| compound | symmetry | functional | remark | result |
|---|---|---|---|---|
| Ir3Se2Te4 | C2/m | HSE06 | - | calculated band-gap energy 0.00 eV |
| Ti3Au5 | P4/mmm | PBEsol | doubtful: the run may have ended in a false, metastable or unconverged electronic or spin state | average DOS within approximately ±0.2 eV of the Fermi level 0.926 states/eV per atom; largest single-site spin moment (m_max) 0.000 μB |